First-principles data

Q: What does GW (G0W0@HSE06) give for silver aluminium diselenide (No. 156)?
A: The computed minimum direct band gap is 2.345 eV.
Measurements on AgAlSe2 (chalcopyrite, I-42d) find a band gap of 2.55 eV.

Q: What does DFT (r2SCAN) give for TaW4 (No. 166) (-1% biaxial strain in the (11-20) plane)?
A: The lowest Γ-point phonon frequency excluding acoustic modes (imaginary reported as negative) is 168.2 cm-1.

Q: What does GW (G0W0@PBE) give for CaPb2WO6 (No. 12)?
A: The computed Eg is 2.66 eV.

Q: What does DFT (r2SCAN) give for ScZrIr2 (No. 225)?
A: The ΔEf is -1.00 eV/atom.

Task: estimate the DFT (r2SCAN) result for ZrWNb2N4 (No. 156).
Answer: near-Fermi-level density of states (DOS, window half-width ≈ 0.2 eV) 0.385 states/eV per atom

Task: estimate the DFT (r2SCAN) result for Hf3ScTa4Ga4 (No. 107).
Answer: near-Fermi-level density of states (DOS, window half-width ≈ 0.4 eV) 0.686 states/eV per atom, highest Γ-point phonon frequency of the simulation cell 236.8 cm-1 and mixing enthalpy with respect to P4/nmm ScTaGa and P4/nmm HfTaGa 13.38 meV atom⁻¹

Q: What does DFT (r2SCAN) give for GaAl2Sb3 (No. 119) (at 1 GPa)?
A: The cell length a is 4.341 angstrom, the unit-cell parameter c is 18.36 angstrom, the ρ is 4.694 g/cc, the average distance from each atom to its closest neighbor is 2.654 angstrom, the shortest Sb–neighbor distance in the first coordination shell is 2.649 angstrom and the maximum distance from Sb to its first-shell neighbors is 2.660 angstrom.

Q: What does PET-MAD-S 1.6 (machine-learned potential) give for Ta2Nb7 (No. 12) (+1% biaxial strain in the (100) plane) (remark: without LO-TO splitting)?
A: The highest optical phonon frequency at Γ is 173 cm-1.

Q: What does SevenNet-0 (machine-learned potential) give for BeAl2SiN4 (No. 121) (remark: without LO-TO splitting)?
A: The highest optical phonon frequency at Γ is 775 cm-1.

Q: What does hybrid DFT (HSE06) give for ordered In0.625Al0.375P (No. 8)?
A: The mean P-site bond distance (CN = 4) is 2.486 angstrom.

Task: estimate the DFT (PBEsol) result for Al2S2Se (No. 44) (remark: without LO-TO splitting).
Answer: highest optical phonon frequency at Γ 436 cm-1

Task: estimate the hybrid DFT (HSE06) result for In2Sc3P3N2 (No. 12) (remark: doubtful: it includes the strain energy of another functional's geometry).
Answer: ΔEf -0.82 eV/atom

Q: What does r2SCAN+rVV10 give for TaNb2N (No. 65)?
A: The cell volume per atom is 14.8 Å^3/atom.

Q: What does DFT (r2SCAN) give for MgLi2SiSe4 (No. 31) (remark: doubtful)?
A: The electron band mass is 0.29 m_0.

Task: estimate the PET-MAD-S 1.6 (machine-learned potential) result for Hg3STeSe (No. 9).
Answer: cell volume per atom 30.2 Å^3/atom

Q: What does DFT (r2SCAN) give for Ba2Pt2Zn (No. 166)?
A: The cell volume per atom is 34.0 Å^3/atom.

Q: What does DFT (r2SCAN) give for ScCuSSe (No. 156)?
A: The cell volume per atom is 19.8 Å^3/atom.

Q: What does r2SCAN+rVV10 give for Sb2S2Te (No. 160)?
A: The cell volume per atom is 26.9 Å^3/atom.

Q: What does PBEsol on HSE06 bands with spin–orbit coupling give for GeSi3 (Cmcm) (-0.75% biaxial strain in the (001) plane) (remark: doubtful)?
A: The 300 K electron mobility averaged over x, y and z is 1129 cm² V⁻¹ s⁻¹, the average electron mobility μe parallel to the strain plane at 300 K is 893.7 cm² V⁻¹ s⁻¹, the electron mobility μ⊥ (perpendicular to the strained plane, T = 300 K) is 1600 cm² V⁻¹ s⁻¹, the hole mobility μh at 300 K (averaged over directions) is 1316 cm² V⁻¹ s⁻¹, the mean μp within the strained plane at T = 300 K is 1704 cm² V⁻¹ s⁻¹ and the 300 K hole mobility in the direction normal to the strained plane is 539.8 cm² V⁻¹ s⁻¹.

Q: What does r2SCAN+D3(BJ)-ATM give for K2ThSnSe3S (No. 6) (remark: doubtful: it includes the strain energy of another functional's geometry)?
A: The mixing enthalpy with respect to P2/m K2ThSnSe4 and P2/m K2ThSnS4 is -3.621 meV atom⁻¹.

Q: What does PET-OMAD-S (machine-learned potential) give for ordered Ga0.5Al0.5N (No. 166) (at 4.5 GPa)?
A: The cell volume per atom is 8.7 Å^3/atom.

Task: estimate the rev-vdW-DF2 result for MoP2 (Fd-3m).
Answer: near-Fermi-level density of states (DOS, window half-width ≈ 0.2 eV) 0.784 states/eV per atom, elastic stiffness constant C11 48.80 GPa, elastic stiffness constant C12 45.68 GPa and elastic stiffness constant C44 -1.72 GPa

Task: estimate the rVV10 result for Y3C2 (No. 12).
Answer: near-Fermi-level density of states (DOS, window half-width ≈ 0.4 eV) 0.463 states/eV per atom

Q: What does DFT (PBEsol) give for Cd3HgZn2Te3Se3 (No. 8)?
A: The compression modulus is 49 GPa.